First-principles data

atomic N adsorbed on Si-terminated CoSi2(111) precovered with 16.1 Si per nm², lateral cell area: 1.12 nm² | r²SCAN+rVV10//rev-vdW-DF2 (remark: the same calculation in rev-vdW-DF2 missed its lab check on clean surfaces; the surface itself rearranges) | formation energy (reference species: NH₃(g), H₂(g)) 1.18 eV | change in adsorbate binding energy from the clean surface (positive = weakened, negative = strengthened) -0.09 eV
Ni(PF3) adsorbed on Al/Ni-terminated NiAl(110) | optB88-vdW//rev-vdW-DF2 (remark: the same calculation in rev-vdW-DF2 missed its lab check) | formation energy taking Ni(s), HF(g), PH₃(g) and H₂(g) as the reference states -2.04 eV
self-trapped holes (a peroxide at charge +2) in amorphous Ga-Zn oxide (Ga:Zn = 1:1), on atoms within a few Å of an O site at the top of the valence band, originally bonded to Zn at 1.86 Å, Ga at 1.97 Å, Zn at 2.01 Å, Zn at 2.01 Å, Fermi level at the conduction band minimum, against the perfect film | HSE06 (remark: a learned potential made the glass; not checked against measurements, and a related check on crystals missed; one site in one model) | E_form, charge state +2 3.59 eV
a-In-Ga-O (In:Ga = 3:1) containing an Cl_i defect, at a site where it rests at charge -1 as a chloride ion, with Cl bonded to In at 2.47 Å, In at 2.64 Å, Ga at 2.69 Å, Fermi level at the conduction band minimum, against ½Cl2 | HSE06 (relaxed in HSE06) (remark: a learned potential made the glass; not checked against measurements; one site in one model) | E_form, charge state -1 0.44 eV
Si(CH₃)(CHCH₂) adsorbed on the Cu(111) surface | r²SCAN+rVV10//rev-vdW-DF2 (remark: the same calculation in rev-vdW-DF2 missed its lab check) | E_f [CH₄(g)/SiH₄(g)/H₂(g) reference] 2.20 eV
OH adsorbed on Ir(111) with an O precoverage of 9.7 nm⁻², lateral cell area: 1.03 nm² | RPBE//rev-vdW-DF2 (remark: the same calculation in rev-vdW-DF2 missed its lab check on clean surfaces; the layer rearranges into a higher form than its reference, and a lower one may exist; the search may have missed a lower arrangement of the layer) | formation energy (reference species: H₂O(g), H₂(g)) 1.14 eV | change in adsorbate binding energy from the clean surface (positive = weakened, negative = strengthened) 0.46 eV
a-Ga-Zn-O (Ga:Zn = 1:5) containing an O_i defect, site relaxing to a peroxide at q = 0, d(O–Zn) = 2.03, 2.04 Å on the first O and 1.90, 2.16 Å on the second, E_F = E_CBM, μ_O = ½E(O₂) | DD-PBE0 (remark: a learned potential made the glass; not checked against measurements, and a related check on crystals missed; one site in one model) | E_form, charge state 0 0.89 eV | E_form, charge state -2 -2.76 eV
O-O dimer formed by self-trapped holes (peroxide, defect charge +2) in a-InGaZnO₄ at a reduced mass density of 4.75 g/cm³, in the few-Å vicinity of a VBM O atom, initially threefold coordinated (Zn 1.91 Å, Zn 1.98 Å, In 2.06 Å), electron chemical potential at the CBM, w.r.t. the pristine film | HSE06 (remark: a learned potential made the glass; not checked against measurements, and a related check on crystals missed; one site in one model) | E_form, charge state +2 3.98 eV
hole-induced peroxide defect (self-trapped holes, net charge +2) in amorphous In-Ga-Zn oxide of atomic ratio In:Ga:Zn = 3:1:1, on atoms within a few Å of an O site at the top of the valence band, originally bonded to Zn at 1.98 Å, Ga at 2.01 Å, In at 2.14 Å, In at 2.27 Å, Fermi level at the conduction band minimum, against the perfect film | DD-PBE0 (remark: a learned potential made the glass; not checked against measurements, and a related check on crystals missed; one site in one model) | E_form, charge state +2 3.23 eV
Co(CH₃)Cl adsorbed on the Co(0001) surface | RPBE//rev-vdW-DF2 (remark: the same calculation in rev-vdW-DF2 missed its lab check) | formation energy taking Co(s), CH₄(g), HCl(g) and H₂(g) as the reference states 0.72 eV
NH₂ on (010)-oriented NiSi with a mixed Ni/Si terminating layer (crystal axes chosen so that b < a < c) | RPBE//rev-vdW-DF2 (remark: the same calculation in rev-vdW-DF2 missed its lab check) | formation energy (reference species: NH₃(g), H₂(g)) -0.49 eV
Mo(CH3NCH2)(N(CH3)2)3 adsorbed on Si-terminated tetragonal MoSi2(112) | rev-vdW-DF2 (remark: this method missed its lab check) | formation energy taking Mo(s), CH₄(g), NH₃(g) and H₂(g) as the reference states 6.28 eV
atomic C adsorbed on Si-terminated Mo5Si3(110) | r²SCAN+rVV10//rev-vdW-DF2 (remark: the same calculation in rev-vdW-DF2 missed its lab check) | formation energy (reference species: CH₄(g), H₂(g)) 2.29 eV
interstitial H atom in the vicinity of the a-ZrO₂/a-Al₂O₃ interface, amorphous Al₂O₃ layer, 1.7 Å away from interface 1, bonded to 1 oxygen when the charge is +1 and to 1 aluminum when it is -1, Fermi level at the top of the valence band of amorphous ZrO₂, with respect to H₂ molecules | HSE06 (remark: one site in one model; not checked against measurements) | E_form(q = +1) -3.24 eV | E_form(q = -1) 4.39 eV
HCO on Ni-terminated δ-Ni₂Si(100), axes b < a < c | rev-vdW-DF2 (remark: this method missed its lab check) | E_f [CH₄(g)/H₂O(g)/H₂(g) reference] 1.42 eV
adsorbed Hf(NH₂) on Hf/N-terminated HfN(100) | RPBE//rev-vdW-DF2 (remark: the same calculation in rev-vdW-DF2 missed its lab check) | ΔE_f (vs. Hf(s), NH₃(g), H₂(g)) 0.72 eV
SiClCH3 adsorbed on Ru/Si-terminated CsCl-type RuSi(110) | optB88-vdW//rev-vdW-DF2 (remark: the same calculation in rev-vdW-DF2 missed its lab check) | formation energy relative to CH₄(g), SiH₄(g), HCl(g) and H₂(g) -1.64 eV
SiH₃SiH₂ adsorbed on the Ni(111) surface | RPBE//rev-vdW-DF2 (remark: the same calculation in rev-vdW-DF2 missed its lab check; some starts fell apart, so it may be short-lived) | formation energy (reference species: SiH₄(g), H₂(g)) -1.01 eV
AlHI* on Al-terminated θ-CuAl₂(001) | rev-vdW-DF2 (remark: this method missed its lab check) | formation energy with respect to solid Al and gas-phase HI -1.72 eV
SiF surface species on a Mo₃Si(110) slab with silicon termination | optB88-vdW//rev-vdW-DF2 (remark: the same calculation in rev-vdW-DF2 missed its lab check) | E_f [HF(g)/SiH₄(g)/H₂(g) reference] -1.63 eV
Al(CH3CH(CH2)CH3)2Cp adsorbed on Al-terminated Al3Ta(110) | r²SCAN+rVV10//rev-vdW-DF2 (remark: the same calculation in rev-vdW-DF2 missed its lab check; some starts fell apart, so it may be short-lived) | E_form vs. Al(CH₃CH(CH₂)CH₃)2Cp(g) -1.14 eV | ΔE_f (vs. Al(s), CH₄(g), H₂(g)) 11.12 eV
CCCCC adsorbed on Al/Sc-terminated Al3Sc(111) | rev-vdW-DF2 (remark: this method missed its lab check) | formation energy (reference species: CH₄(g), H₂(g)) 8.39 eV
cyclo-CH₂CH₂CH₂CHCH₂CH₂CHCH adsorbed on Ru(0001) | r²SCAN+rVV10//rev-vdW-DF2 (remark: the same calculation in rev-vdW-DF2 missed its lab check) | formation energy (reference species: CH₄(g), H₂(g)) 6.02 eV
RhHF₅ adsorbed on the Rh(111) surface | r²SCAN+rVV10//rev-vdW-DF2 (remark: the same calculation in rev-vdW-DF2 missed its lab check; the slab's lower magnetic state isn't used) | ΔE_f (vs. Rh(s), HF(g), H₂(g)) 1.27 eV
nitrogen substituting for oxygen in amorphous indium gallium zinc oxide (In:Ga:Zn = 2:2:1), for E_F at the conduction band minimum and ½N₂ and ½O₂ reservoirs, at the oxygen site formerly bound to gallium at 1.83 and 1.99 Å and indium at 2.14 Å | HISS (remark: a learned potential made the glass; not checked against measurements, and a related check on crystals missed; one site in one model) | E_form, charge state +1 6.53 eV | E_form, charge state -1 3.68 eV
nitrogen substituting for oxygen in amorphous indium gallium zinc oxide (In:Ga:Zn = 3:2:1), Fermi level at E_c, reference states 1/2 N₂ and 1/2 O₂, first shell of the O site before defect formation: Ga 1.88 Å, Zn 1.98 Å, In 2.36 Å, In 2.58 Å | DD-PBE0 (remark: a learned potential made the glass; not checked against measurements, and a related check on crystals missed; one site in one model) | E_form, charge state +1 5.65 eV | E_form, charge state -1 2.97 eV
H(ads) on Mo(110) predosed with O to 8.0 atoms per nm², lateral cell area: 1.12 nm² | RPBE//rev-vdW-DF2 (remark: the same calculation in rev-vdW-DF2 missed its lab check on clean surfaces) | formation energy relative to H₂(g) -0.29 eV | change in adsorbate binding energy from the clean surface (positive = weakened, negative = strengthened) 0.29 eV
oxygen vacancy (V_O) close to the interface between amorphous HfO₂ and amorphous InGa₃Zn₂O₈, 5.0 Å from interface 2 in a-InGa₃Zn₂O₈, coordinated by 2 Ga and 1 In, E_F at the a-InGa₃Zn₂O₈ VBM, chemical potential referenced to O₂ molecules | r2SCAN (remark: one site in one model; a nearby site is lower; a lower state of another sort isn't counted; includes a wider rearrangement of the stack; not converged with the cell's size; a lower structure may be missing; not checked against measurements) | E_form(q = +2) -0.14 eV
WH2Cp adsorbed on W(110) | optB88-vdW//rev-vdW-DF2 (remark: the same calculation in rev-vdW-DF2 missed its lab check) | ΔE_f (vs. W(s), CH₄(g), H₂(g)) 3.35 eV
interstitial H atom in the vicinity of the a-Al₂O₃/a-InGa₃Zn₂O₈ interface, d = 1.4 Å from interface 2 into a-InGa₃Zn₂O₈, bonding: 1 O (q = +1), 2 Ga (q = -1), E_F = VBM of a-InGa₃Zn₂O₈, reference: molecular H₂ | HSE06 (remark: one site in one model; not checked against measurements) | E_form(q = +1) -2.93 eV | E_form(q = 0) 2.45 eV | E_form(q = -1) 4.41 eV
a-In-Zn-O (In:Zn = 1:3) containing an Cl_i defect, where the charge -1 state is a chloride ion with Cl bound to one Zn at 2.49 Å and one In at 2.83 Å, Fermi energy at the conduction band edge, relative to half a Cl₂ molecule | HISS (remark: a learned potential made the glass; not checked against measurements; one site in one model) | E_form, charge state -1 -1.18 eV
CH₃NC(CH₂)NCH₂ on Si-terminated RhSi(011) in the MnP structure, indexed with b < a < c | RPBE//rev-vdW-DF2 (remark: the same calculation in rev-vdW-DF2 missed its lab check) | E_f [CH₄(g)/NH₃(g)/H₂(g) reference] 6.60 eV